Computed values

formula	symmetry	system	theory	binding energy for Al_Si⁻ + O_C²⁺ → (Al_Si-O_C)⁺ (positive if bound) [eV]	binding energy for Al_Si⁻ + O_C⁺ → (Al_Si-O_C)⁰ (positive if bound) [eV]	binding energy for Al_Si⁻ + O_C⁰ → (Al_Si-O_C)⁻ (positive if bound) [eV]
4H-silicon carbide	P6₃mc	complex formed by a substitutional aluminum impurity at the silicon site and a substitutional oxygen impurity at the carbon site	r²SCAN	1.79	1.31	0.81